Task: estimate the DFT-HSE06 result for lead on the indium site in AgZn2InTe4 (I-42m, #121) (substitution level 1/4).
Answer: substitution energy 1.30 eV

Q: What does rVV10 give for the (100) surface plane of PdZrAs2 (P4/nmm, #129) (film 9.7 angstroms in thickness)?
A: The calculated band gap is 0.00 eV.

Task: estimate the HSEsol result for a sheet of BiInSb2Se6 (Cm, #8) (layer count 1).
Answer: electron effective mass 0.15 m_e

Task: estimate the BLYP result for phosphorus on the oxygen site (next to 5 Li and 1 Nb) in Li3NbO4 (I-43m, #217) (substitution level 1/16).
Answer: net spin moment of the cell 1 μB and largest spin moment on one atom 0.595 μB

Q: What does DFT-r2SCAN give for Sn substituting for Sb in Mn2Ni9Sb (P4/mmm) (1 in 4)?
A: The density of states within about 0.4 eV of the Fermi level is 0.590 states/eV per atom, the spin polarisation near the Fermi level is -28.58 %, the net spin moment of the cell is 47.69 μB and the largest spin moment on one atom is 3.647 μB.

Task: estimate the MS-PBEl result for the (0001) surface of Pt2Ga2Al (P-3m1) (10.3 Å film).
Answer: work function 4.30 eV

Q: What does HISS give for the (11-20) surface plane of HfZrCS (R3m, #160) (film 6.7 angstroms in thickness) (remark: doubtful: it includes the strain energy of another functional's geometry)?
A: The surface energy is 2.58 J/m2.

Q: What does DFT-r2SCAN give for the (100) surface of Ga5PAs4 (I-4m2) (6.0 Å film)?
A: The ionization potential is 5.30 eV.

Q: What does DFT-PBEsol give for the (001) surface of NbSn (Cmcm) (17.7 Å film)?
A: The density of states within about 0.2 eV of the Fermi level is 0.602 states/eV per atom.

Q: What does r2SCAN+SOC give for the (110) surface plane of HfPd2In (P4/mmm, #123) (film 4.7 angstroms in thickness) (remark: doubtful: it includes the strain energy of another functional's geometry)?
A: The surface energy is 1.18 J/m2.

Task: estimate the r2SCAN+D3(BJ)-ATM result for Na2SrO2 (P-3m1, #164).
Answer: volume 14.8 Å³/atom

Task: estimate the DFT-PBEsol result for SrPdMnGe2 (I-4m2, #119).
Answer: transverse speed of sound in a polycrystal 2.466 km/s and elastic Debye temperature 306.2 K

Task: estimate the DFT-r2SCAN result for the (110) surface plane of RhCo (P4/mmm, #123) (film 9.2 angstroms in thickness).
Answer: surface energy 2.25 J/m2

Q: What does DFT-PBEsol give for tellurium on the selenium site (site 1 of 2) in Y5PtSe4 (Fmmm, #69) (substitution level 1/12)?
A: The substitution energy is 1.29 eV.

Task: estimate the LAK result for Ir2Al3 (P-3m1, #164).
Answer: density of states within about 0.4 eV of the Fermi level 0.463 states/eV per atom

Q: What does DFT (LDA) give for Na3AsS4 (Pmn21, #31)?
A: The onset of strong absorption (10 per μm) is 2.837 eV, the reflectance at 589 nm is 15.23 %, the refractive index at 589 nm is 2.280, the extinction coefficient at 589 nm is 0.000, the refractive index at 193 nm is 2.129 and the extinction coefficient at 193 nm is 1.967.